Calculated properties

r²SCAN gives Co$_{4}$Pt$_{5}$ in No. 139 an elastic constant C$_{11}$ of 384 GPa, an elastic constant C$_{12}$ of 139 GPa, an elastic constant C$_{13}$ of 200 GPa, an elastic constant C$_{33}$ of 335 GPa, an elastic constant C$_{44}$ of 132 GPa and an elastic constant C$_{66}$ of 62.1 GPa. r²SCAN gives Pd$_{2}$SiSr in No. 59 an elastic constant C$_{11}$ of 144 GPa, an elastic constant C$_{12}$ of 59.2 GPa, an elastic constant C$_{13}$ of 43.1 GPa, an elastic constant C$_{22}$ of 101 GPa, an elastic constant C$_{23}$ of 47.6 GPa and an elastic constant C$_{33}$ of 97.4 GPa. r²SCAN predicts that Ag$_{2}$F$_{2}$SeSr$_{2}$Te in No. 99 has an elastic constant C$_{11}$ of 103 GPa, an elastic constant C$_{12}$ of 30.5 GPa, an elastic constant C$_{13}$ of 42.0 GPa, an elastic constant C$_{33}$ of 67.0 GPa, an elastic constant C$_{44}$ of 29.8 GPa and an elastic constant C$_{66}$ of 22.7 GPa. r²SCAN predicts that Hf$_{2}$MnPt in No. 123 has an elastic constant C$_{11}$ of 300 GPa, an elastic constant C$_{12}$ of 124 GPa, an elastic constant C$_{13}$ of 134 GPa, an elastic constant C$_{33}$ of 301 GPa, an elastic constant C$_{44}$ of 66.5 GPa and an elastic constant C$_{66}$ of 64.7 GPa.